InCuHgSiS4 [I-4, no. 82] by GGA-PBEsol => density of states within about 0.2 eV of the Fermi level 0.532 states/eV per atom
LuTi2InC [P4/mmm, no. 123], in the ScTi2InC lattice by SCAN => density of states within about 0.2 eV of the Fermi level 0.623 states/eV per atom
Ca3Ag2Ga [P4/mmm, no. 123] by rMS-RPBEl => density of states within about 0.2 eV of the Fermi level 0.615 states/eV per atom
TiNbMoAl [P4mm, no. 99] by WC => density of states within about 0.2 eV of the Fermi level 0.501 states/eV per atom, mean Fermi velocity 2.941 10⁵ m/s
Ag2AlIn [R3m, no. 160] by r²SCAN => density of states within about 0.2 eV of the Fermi level 0.286 states/eV per atom, mean Fermi velocity 12.26 10⁵ m/s, Drude plasma energy (mean over directions) 7.731 eV, Drude plasma energy (in the basal plane) 7.994 eV, Drude plasma energy (along c) 7.177 eV, resistivity times mean free path, ρλ (mean over directions) 10.54 10⁻¹⁶ Ω m²
ZrTiNb2N2 [Pm, no. 6] by AM05 => density of states within about 0.2 eV of the Fermi level 0.420 states/eV per atom
Ge7C [Amm2, no. 38], +1.6% equibiaxial strain in (001) by HSE12 => density of states within about 0.2 eV of the Fermi level 0.046 states/eV per atom, energy relative to the unstrained cell 4.982 meV/atom, mean in-plane stress, positive in tension 2.434 GPa
Sc2Si3Ge [R-3m], on the lattice of Sc2Al3Ge by HISS (remark: doubtful) => density of states within about 0.2 eV of the Fermi level 0.827 states/eV per atom
PtZn2 [P-3m1, no. 164] by GGA-PBEsol => density of states within about 0.2 eV of the Fermi level 0.427 states/eV per atom
Nb3V2Cr [Cmmm, no. 65] by vdW-DF3-opt2 => density of states within about 0.2 eV of the Fermi level 1.438 states/eV per atom
TaWSi2C4 [P3m1, no. 156] by SCAN => density of states within about 0.2 eV of the Fermi level 0.284 states/eV per atom
NiIn2 [Fm-3m, no. 225] by MS2 => density of states within about 0.2 eV of the Fermi level 0.438 states/eV per atom, mean Fermi velocity 9.811 10⁵ m/s
Al2In [Pmmn, no. 59], in the Mg2In lattice by AM05+SOC => density of states within about 0.2 eV of the Fermi level 0.491 states/eV per atom
SrAu4Ag [F-43m, no. 216] by optB88-vdW (remark: doubtful) => density of states within about 0.2 eV of the Fermi level 0.404 states/eV per atom
LaAgGa6 [P4/mmm, no. 123] by HSE => density of states within about 0.2 eV of the Fermi level 0.186 states/eV per atom
Na2MoBr6 [R-3, no. 148], -4.5% [11-20] uniaxial strain, lateral dimensions fixed by r²SCAN+rVV10 => density of states within about 0.2 eV of the Fermi level 0.392 states/eV per atom, spin polarisation near the Fermi level 100 %, largest spin moment on one atom 1.680 μB, energy relative to the unstrained cell 6.583 meV/atom, uniaxial stress, positive in tension -1.677 GPa
In3Te4 [R-3m] by r²SCAN+D3(BJ)-ATM+SOC => density of states within about 0.2 eV of the Fermi level 0.202 states/eV per atom
SrAgO2 [P4/mmm, no. 123], +1.6% [001] uniaxial strain, lateral dimensions fixed by HSE => density of states within about 0.2 eV of the Fermi level 0.124 states/eV per atom, energy relative to the unstrained cell 1.579 meV/atom, uniaxial stress, positive in tension 2.162 GPa
BaMg2Cu2 [I4/mmm, no. 139] by r²SCAN => density of states within about 0.2 eV of the Fermi level 0.543 states/eV per atom
Fe4HfSi3 [P4/mmm, no. 123] by LDA (VWN) => density of states within about 0.2 eV of the Fermi level 0.371 states/eV per atom
Y3CuNi2 [P4/mmm, no. 123] by r²SCAN => density of states within about 0.2 eV of the Fermi level 0.664 states/eV per atom
Zr2VC3 [P-3m1], on the lattice of Ta2VC3 by GGA-PBEsol => density of states within about 0.2 eV of the Fermi level 0.377 states/eV per atom, Drude plasma energy (mean over directions) 3.978 eV, Drude plasma energy (in the basal plane) 3.571 eV, Drude plasma energy (along c) 4.686 eV, resistivity times mean free path, ρλ (mean over directions) 12.55 10⁻¹⁶ Ω m², resistivity times mean free path, ρλ (in the basal plane) 15.87 10⁻¹⁶ Ω m²
VPt2Ni2 [C2/m, no. 12] by GGA-PBEsol => density of states within about 0.2 eV of the Fermi level 1.336 states/eV per atom, shear modulus (Hill average) 101.4 GPa, Young's modulus (Hill average) 269.3 GPa, Poisson's ratio (Hill average) 0.328, longitudinal speed of sound in a polycrystal 5.205 km/s, transverse speed of sound in a polycrystal 2.635 km/s
Zr2CoGe [P21/m, no. 11] by r²SCAN+rVV10 => density of states within about 0.2 eV of the Fermi level 0.896 states/eV per atom
HfMoPt4 [Pmmm, no. 47] by GGA-PBEsol => density of states within about 0.2 eV of the Fermi level 0.565 states/eV per atom, shear modulus (Hill average) 113.5 GPa, Young's modulus (Hill average) 297.5 GPa, Poisson's ratio (Hill average) 0.311, longitudinal speed of sound in a polycrystal 4.707 km/s, transverse speed of sound in a polycrystal 2.465 km/s
niobium trialuminide (NbAl3) [P4/mmm, no. 123] by AM05 => density of states within about 0.2 eV of the Fermi level 0.438 states/eV per atom, mean Fermi velocity 5.821 10⁵ m/s
Ag2ZnGeTe4 [I-42m, no. 121] by GGA-PBEsol => density of states within about 0.2 eV of the Fermi level 0.133 states/eV per atom, shear modulus (Hill average) 15.52 GPa, Young's modulus (Hill average) 42.11 GPa, elastic constant C11 60.72 GPa, elastic constant C12 40.88 GPa, elastic constant C13 43.23 GPa
WTi3C4 [Amm2, no. 38] by GGA-PBEsol => density of states within about 0.2 eV of the Fermi level 0.429 states/eV per atom, shear modulus (Hill average) 63.62 GPa, Young's modulus (Hill average) 172.0 GPa, Poisson's ratio (Hill average) 0.352, longitudinal speed of sound in a polycrystal 6.753 km/s, transverse speed of sound in a polycrystal 3.231 km/s
LaIrP [I41md, no. 109] by vdW-DF-cx => density of states within about 0.2 eV of the Fermi level 0.606 states/eV per atom
Ti2Rh [I4/mmm, no. 139], -3% strain applied along the [001] axis by r²SCAN => density of states within about 0.2 eV of the Fermi level 0.464 states/eV per atom, mean Fermi velocity 4.072 10⁵ m/s, energy relative to the unstrained cell 8.616 meV/atom, uniaxial stress, positive in tension -6.093 GPa
Sn2Hg2STe2Se [Pm, no. 6] by vdW-DF2 (remark: doubtful: it relaxed to a cell whose proportions differ from the given one's by over 8%) => density of states within about 0.2 eV of the Fermi level 0.439 states/eV per atom
Pd2CuSn [P4/mmm, no. 123] by HISS+SOC => density of states within about 0.2 eV of the Fermi level 0.380 states/eV per atom, mean Fermi velocity 6.880 10⁵ m/s